DFT results

- Si(100)-(2×1) with coadsorbed OH and H (one pair per dimer, all OH along one edge of the dimer row), band of the umbrella of CH3 bonded to C (mixed with the wag of CH2 bonded to C and N; 3 modes per cell) at the reacting site after the step O-H* + Hf(NEtMe)4 → O-Hf(NEtMe)3* + HNEtMe, 1.2 nm² surface cell: rev-vdW-DF2 (remark: not checked against measurements; the product may have lower forms) per-cell infrared absorption intensity for light polarized normal to the surface 6.3 km/mol
- low-cristobalite SiO₂(101) (single-silanol coverage: 4.9 nm⁻²), band of the rock of CH3 bonded to N (mixed with the C-C stretch of CH bonded to two C and Hf; the 2nd highest in wavenumber of 3 such; 3 modes per cell) at the reacting site after the step O-H* + HfCp(NMe2)3 → O-Hf(C5H5)(NMe2)2* + HNMe2, 1.6 nm² surface cell: PBEsol (remark: not checked against measurements; the product may have lower forms; rough, from few k-points) total in-plane IR intensity per cell (both components added) 170 km/mol